First-principles data

Li2AuGa (space group F-43m) by GGA-PBEsol -> lowest optical-branch frequency at the BZ center (negative for an imaginary mode) 134.9 1/cm
Zr2CO (space group R-3m) by MACE-MPA-0 (machine-learned potential) -> lowest optical-branch frequency at the BZ center (negative for an imaginary mode) 137.6 1/cm